First-principles data

Crystal & Space group & System & Method & Remark & Result \\
\hline
VO2(B) & C2/m & +1.6% biaxial strain in the (001) plane & PET-OMat-S (machine-learned potential) & - & energy relative to the unstrained cell 1.537 meV/atom; mean in-plane stress, positive in tension 1.765 GPa \\
ordered ScIn$_{0.5}$Ga$_{0.5}$O$_3$ & R3 & (11$\bar{2}$0) plane strained biaxially by +2% & DFT (PBEsol) & - & energy relative to the unstrained cell 7.411 meV/atom; mean in-plane stress, positive in tension 5.122 GPa \\
ordered In$_{0.75}$Ga$_{0.25}$N & P3m1 & uniaxial [0001] strain of -0.8% & PET-OMat-S (machine-learned potential) & - & energy relative to the unstrained cell 0.637 meV/atom; uniaxial stress, positive in tension -1.642 GPa \\
K1 La1 O6 Sn2 & P4/mmm & under biaxial strain of +1.5% in the (001) plane, other dimensions fixed & MACE-MPA-0 (machine-learned potential) & - & energy relative to the unstrained cell 6.276 meV/atom; mean in-plane stress, positive in tension 4.646 GPa \\
cubic perovskite caesium tin iodide & - & under uniaxial strain of +2.4% in the [111] direction, other dimensions fixed & WC & doubtful & energy relative to the unstrained cell 1.819 meV/atom \\
MoWO6 & Amm2 & -1.6% biaxial strain in the (001) plane & DFT (PBEsol) & - & energy relative to the unstrained cell 6.364 meV/atom; mean in-plane stress, positive in tension -4.564 GPa \\
ordered In$_{0.5}$Ga$_{0.25}$Al$_{0.25}$N & Cm & uniaxial [100] strain of +0.75% & GFN1-xTB (tight binding) & - & energy relative to the unstrained cell 0.139 meV/atom; uniaxial stress, positive in tension 0.744 GPa \\
2H-tungsten(IV) selenide & P6$_3$/mmc & uniaxial [1$\bar{1}$00] strain of -1.6% & PBE+D3(BJ) & - & energy relative to the unstrained cell 3.316 meV/atom; uniaxial stress, positive in tension -3.259 GPa \\
ordered ZnIn$_{0.5}$Al$_{1.5}$O$_4$ & Cm & (010) plane strained biaxially by -1.5% & DFT (PBE) & - & energy relative to the unstrained cell 4.424 meV/atom; mean in-plane stress, positive in tension -4.379 GPa \\
S1 Se2 Y2 & P$\bar{6}$m2 & under biaxial strain of +2% in the (0001) plane, other dimensions fixed & PET-OMat-S (machine-learned potential) & - & energy relative to the unstrained cell 11.27 meV/atom; mean in-plane stress, positive in tension 2.860 GPa \\
ZrNb7 & P2/m & -2.25% biaxial strain in the (100) plane & ADP (force field) & - & energy relative to the unstrained cell 14.12 meV/atom; mean in-plane stress, positive in tension -5.777 GPa \\
Hg2STe & P3m1 & -2% biaxial strain in the (0001) plane & Stillinger-Weber (force field) & - & energy relative to the unstrained cell 5.033 meV/atom; mean in-plane stress, positive in tension -1.381 GPa \\